First-principles data

| crystal | space group | system | functional | remark | change in relaxed ideal work of fracture per Ni atom (energy at the new surface minus that in the bulk, negative if embrittling) [eV] | change in relaxed work of separation ΔW_sep/W_sep,0 relative to the pure crystal [%] | ideal work of separation to form two relaxed surfaces [J m-2] |
|---|---|---|---|---|---|---|---|
| CoSi2 (cobalt disilicide) | Fm-3m | cleavage through a sheet of Ni on Co sites in the (111) plane, fluorite-type structure, 2.05 Ni per nm² or 1 per 4 primitive cells of the plane, neutral cell, cut between atomic planes 1.53 Å apart, with Si outermost on both sides | PBEsol on rescaled r2SCAN geometries | not checked against measurements | -0.11 | -1.1 | 3.38 |